First-principles data

Task: estimate the r2SCAN+rVV10 result for ZrTeS (P6₃mc).
Answer: optical reflectivity R at 450 nm 26 %, optical reflectivity R at 550 nm 36 %, optical reflectivity R at 633 nm 50 % and optical reflectivity R at 650 nm 52 %